Calculated properties

We ran HSE06 on a neutral Al-on-Sb antisite (next to 4 Al) in GaAl7As4Sb4 [R3] (32-atom cell) and found that its calculated E_gap (HOMO-LUMO) is 0.000 eV.

We ran HSE06 on neutral V_Se (site 2 of 5) in Cd3Zn3SSe5 [P3m1, no. 156] (simulation box of 36 atoms) and found that its calculated E_gap (HOMO-LUMO) is 1.622 eV.

When neutral V_As (site 1 of 3) in GaAl5PAs5 [R3, no. 146] (simulation box of 24 atoms) is calculated with BLYP, the calculated E_gap (HOMO-LUMO) is 0.000 eV.

When Pt_Ca in K2NiF4-type Ca2SiO4 [I4/mmm, no. 139] (1/10 substitution) is calculated with HSE06, the calculated E_gap (HOMO-LUMO) is 2.569 eV, the total magnetic moment per cell is 2 μB and the largest atomic spin magnetic moment is 1.411 μB.

When neutral V_As (site 4 of 8) in In3Ga3Al2As8 [R3m, no. 160] (simulation box of 64 atoms) is calculated with LDA, the calculated E_gap (HOMO-LUMO) is 0.000 eV.

When Bi_Sn (site 2 of 3) in HfSn3S5Se3 [Pm, no. 6] (1/9 substitution) is calculated with optB88-vdW, the calculated E_gap (HOMO-LUMO) is 0.000 eV.

When neutral Sn_i in TiSnPt2S8 [P3m1, no. 156] (simulation box of 36 atoms) is calculated with rVV10 (remark: doubtful: the moment doesn't fit the electron count, so bands are partly filled on this k-mesh), the calculated E_gap (HOMO-LUMO) is 0.000 eV.

When Nb substituting for Zn in chalcopyrite ZnGeP2 [I-42d] (1 in 8) is calculated with HSE06, the calculated E_gap (HOMO-LUMO) is 0.000 eV and the largest atomic spin magnetic moment is 0.812 μB.

When O_S in Ag3SbS2Se2 [C2, no. 5] (1/8 substitution) is calculated with HISS+SOC, the calculated E_gap (HOMO-LUMO) is 1.360 eV.

We ran r2SCAN on neutral V_Au in YAuO2 [R-3m, no. 166] (simulation box of 28 atoms) and found that its calculated E_gap (HOMO-LUMO) is 0.000 eV.

When N_C (4-fold site) in SnSi7C2Ge6 [Cm, no. 8] (1/6 substitution) is calculated with optB86b-vdW, the calculated E_gap (HOMO-LUMO) is 0.000 eV.

We ran HSE06+D3(BJ) on neutral Cl_Br in WCl3Br [Immm, no. 71] (simulation box of 30 atoms) and found that its calculated E_gap (HOMO-LUMO) is 1.106 eV.